Simulation summary

Calculations on orthorhombic Pca21 HfO2 in which Al takes 12.5% of the metal sites by filling one adjacent metal plane after another normal to the a axis and 3.12% of the O atoms are removed to balance the charge (stress-free, Hf28Al4O62 cell, uniform polarization reversal with the polar and spacer layers swapping roles) with r2SCAN+rVV10 (remark: this method missed its lab check; real films switch at far lower fields) yield an intrinsic coercive field from the maximum slope of the switching path, forward of 10.1 MV/cm and an intrinsic coercive field from the maximum slope of the switching path, backward of 7.4 MV/cm.
Calculations on polar orthorhombic (Pca21) ZrO2 with La on 6.25% of the cation sites and Ta on 6.25% of the cation sites (stress-free, one quasi-random Zr28La2Ta2O64 cell, uniform polarization reversal with oxygen crossing the cation planes, through Pbcm) with DFT-LDA (remark: the same calculation in r2SCAN+rVV10 missed its lab check; real films switch at far lower fields) yield an intrinsic coercive field from the maximum slope of the switching path, forward of 14.5 MV/cm and an intrinsic coercive field from the maximum slope of the switching path, backward of 14.6 MV/cm.
Calculations on polar orthorhombic (Pca21) ZrO2 ((001) film at -1% biaxial strain, uniform polarization reversal with the polar and spacer layers swapping roles) with DFT (PBEsol) (remark: the same calculation in r2SCAN+rVV10 missed its lab check; real films switch at far lower fields) yield an intrinsic coercive field from the maximum slope of the switching path, forward of 10.6 MV/cm and an intrinsic coercive field from the maximum slope of the switching path, backward of 10.6 MV/cm.
With r2SCAN+rVV10, we obtain for the polar Pca2₁ phase of Hf0.5Zr0.5O2 with 6.25 cat.% Ce ((001) film at 0% biaxial strain, one quasi-random Hf15Zr15Ce2O64 cell, uniform polarization reversal through the tetragonal structure) (remark: this method missed its lab check; real films switch at far lower fields) an intrinsic coercive field from the maximum slope of the switching path, forward of 12.2 MV/cm and an intrinsic coercive field from the maximum slope of the switching path, backward of 11.8 MV/cm.
Calculations on Pca21-phase ZrO2 with V on 12.5% and vacancies on 3.12% of the cation sites, the vacancies compensating the dopant charge (stress-free, one quasi-random Zr27V4O64 cell, uniform polarization reversal with the polar and spacer layers swapping roles) with DFT-LDA (remark: the same calculation in r2SCAN+rVV10 missed its lab check; real films switch at far lower fields) yield an intrinsic coercive field from the maximum slope of the switching path, forward of 8.7 MV/cm and an intrinsic coercive field from the maximum slope of the switching path, backward of 8.9 MV/cm.
Calculations on Pca2₁ HfO2 with 3.12% Ba on cation sites, compensated by vacancies on 1.56% of O sites ((111) film at +2% biaxial strain, one quasi-random Hf31BaO63 cell, uniform polarization reversal with oxygen crossing the cation planes, through Pbcm) with DFT-LDA (remark: the same calculation in r2SCAN+rVV10 missed its lab check; real films switch at far lower fields) yield an intrinsic coercive field from the maximum slope of the switching path, forward of 20.2 MV/cm and an intrinsic coercive field from the maximum slope of the switching path, backward of 18.5 MV/cm.
With DFT-LDA, we obtain for GaN in the wurtzite structure with 2.08% of its cations and 2.08% of its nitrogen atoms removed to form compensating vacancies (stress-free, Ga47N47 cell, uniform polarization reversal through the layered hexagonal structure) (remark: the same calculation in r2SCAN+rVV10 missed its lab check; real films switch at far lower fields) an intrinsic coercive field from the maximum slope of the switching path, forward of 40.1 MV/cm and an intrinsic coercive field from the maximum slope of the switching path, backward of 39.9 MV/cm.
Calculations on w-Al0.75Sc0.25N:(Zn,O) with Zn substituting 8.33% of cations and O substituting 8.33% of anions (stress-free, one quasi-random Al32Sc12Zn4N44O4 cell, uniform polarization reversal through the layered hexagonal structure) with r2SCAN meta-GGA (remark: the same calculation in r2SCAN+rVV10 missed its lab check; real films switch at far lower fields) yield an intrinsic coercive field from the maximum slope of the switching path, forward of 18.7 MV/cm and an intrinsic coercive field from the maximum slope of the switching path, backward of 17.5 MV/cm.